Calculated properties

formula, system, method, remark, result
α-cristobalite SiO₂(101) surface with 4.9 single silanol groups per nm², "O atom (in C3H9O3Si; bonded to O and C; accepting an H bond from O) of the adsorbed product of the step O-SiMe3* + O3 → O-SiMe2(OOOMe)* (earlier: SiMe3(NMe2) binds at O-H and loses NMe2 as HNMe2), surface coverage 0.61 nm⁻²", PBEsol ΔSCF on r2SCAN+rVV10 geometries, "its lab check passed, but had no case like this; the product may have lower forms; less sure, as electrons probably drifted into a level that the hole pulls down", "core-level O 1s binding energy (from the vacuum level of the adsorbate-free surface, calibrated to one measured line) 540.20 eV; core-level O 1s binding-energy shift (relative to the substrate's own line) 2.26 eV"
Mo(110) with one threefold-site O atom per two top-layer Mo atoms (2×1 periodicity), "O atom (bonded to C, and to 2 Mo of the surface) of intact adsorbed RuCpEt(CO)2, surface coverage 0.89 nm⁻²", r2SCAN ΔSCF on r2SCAN+rVV10 geometries, "its lab check passed, but had no case like this", "core-level O 1s binding energy (from the Fermi level, calibrated to one measured line) 531.66 eV"
hydroxylated α-Al₂O₃(0001) (15.3 bridging OH/nm²), "surface O atom (bonded to H and 2 Al, and to Hf of the adsorbate; donating 2 H bonds to O; level with the adsorbate-free surface's top heavy atom; one of 3 alike) beside intact adsorbed HfCl4, surface coverage 0.73 nm⁻²", HSE06 ΔSCF on r2SCAN+rVV10 geometries, "its lab check passed, but had no case like this", "core-level O 1s binding energy (from the vacuum level of the adsorbate-free surface, calibrated to one measured line) 536.10 eV; core-level O 1s binding-energy shift (relative to the substrate's own line) 1.95 eV"
bare TiN (100) substrate, "O atom (bonded to O, and to Ti of the surface; one of 2 alike) of intact adsorbed O3, surface coverage 0.86 nm⁻²", RPBE ΔSCF on r2SCAN+rVV10 geometries, "its lab check passed, but had no case like this; at best metastable, as a reacted form is lower", "core-level O 1s binding energy (from the Fermi level, calibrated to one measured line) 530.87 eV"
hydroxylated m-ZrO₂(1̄11) slab with 4.5 bridge-bonded OH per nm² of surface, "O atom (bonded to C, and to Zr of the surface; accepting an H bond from O) of intact adsorbed hexafluoroacetylacetone (enol), surface coverage 0.75 nm⁻²", r2SCAN ΔSCF on r2SCAN+rVV10 geometries, "its lab check passed, but had no case like this; at best metastable, as a reacted form is lower; a bond of the surface opens", "core-level O 1s binding energy (from the vacuum level of the adsorbate-free surface, calibrated to one measured line) 536.27 eV; core-level O 1s binding-energy shift (relative to the substrate's own line) 1.61 eV; initial-state part of the O 1s shift (relative to the substrate's own line) 0.61 eV; final-state (screening) part of the O 1s shift (relative to the substrate's own line) 1.00 eV"
OH-terminated amorphous HfO₂ (6.7 OH nm⁻²), "surface O atom (bonded to Hf, and to Hf of the adsorbate; level with the adsorbate-free surface's top heavy atom) beside the adsorbed product of the step O-H* + Hf(NMe2)4 → O-Hf(NMe2)3* + HNMe2, surface coverage 0.84 nm⁻²", HSE06 ΔSCF on r2SCAN+rVV10 geometries, "its lab check passed, but had no case like this; one small patch, and a learned potential made the glass; the product may have lower forms", "core-level O 1s binding energy (from the vacuum level of the adsorbate-free surface, calibrated to one measured line) 534.45 eV; core-level O 1s binding-energy shift (relative to the substrate's own line) 0.10 eV"
bare AlN (101̄0) substrate, "O atom (bonded to C) of intact adsorbed CO, surface coverage 1.08 nm⁻²", r2SCAN ΔSCF on r2SCAN+rVV10 geometries, "its lab check passed, but had no case like this; less sure, as electrons probably drifted into a level that the hole pulls down", "core-level O 1s binding energy (from the vacuum level of the adsorbate-free surface, calibrated to one measured line) 539.34 eV"
bare Si(100) p(2×2) surface with tilted dimers, "O atom (bonded to C, and to Si of the surface) of intact adsorbed hexafluoroacetylacetone (enol), surface coverage 0.85 nm⁻²", HSE06 ΔSCF on r2SCAN+rVV10 geometries, "its lab check passed, but had no case like this", "core-level O 1s binding energy (from the vacuum level of the adsorbate-free surface, calibrated to one measured line) 537.41 eV"
"hydroxylated wurtzite ZnO(0001), with 5.6 bridging OH per nm²", "surface O atom (bonded to H and Zn; accepting an H bond from O; 0.2 Å above the adsorbate-free surface's top heavy atom) beside the adsorbed product of the step O-H* + ZrCl4 → O-ZrCl3* + HCl, coverage 0.92 per nm²", r2SCAN ΔSCF on r2SCAN+rVV10 geometries, "its lab check passed, but had no case like this; the slab has an unscreened polarization field; the slab's own field lowers the top's lines by roughly 0.2 eV against the substrate's; the product may have lower forms", "core-level O 1s binding energy (from the vacuum level of the adsorbate-free surface, calibrated to one measured line) 534.14 eV; core-level O 1s binding-energy shift (relative to the substrate's own line) 0.86 eV; initial-state part of the O 1s shift (relative to the substrate's own line) -0.23 eV"
Ru(0001) surface with a 1/4 ML p(2×2) oxygen adlayer in hcp hollow sites, "surface O atom (bonded to 3 Ru, and to Ti of the adsorbate; 0.4 Å above the adsorbate-free surface's top heavy atom; one of 2 alike) beside reacted TiCl4 (split into Cl3Ti (on O and Ru) and Cl (on Ru)), surface coverage 0.99 nm⁻²", PBEsol ΔSCF on r2SCAN+rVV10 geometries, "its lab check passed, but had no case like this; other products may be lower", "core-level O 1s binding energy (from the Fermi level, calibrated to one measured line) 530.48 eV"
bare Co(0001), "O atom (bonded to H and C) of intact adsorbed HCOOH, coverage 1.19 per nm²", r2SCAN ΔSCF on r2SCAN+rVV10 geometries, -, "core-level O 1s binding energy (from the Fermi level, calibrated to one measured line) 533.33 eV"
HfO₂/SiO₂/(110) Si heterostructure, mean line of the regular O atoms inside the amorphous SiO2 on the channel's lower face in a stack, HSE06 ΔSCF, one small model of the interface; includes this model's interface dipole, "core-level O 1s binding energy (from the valence band maximum of Si, calibrated to one measured line) 531.76 eV"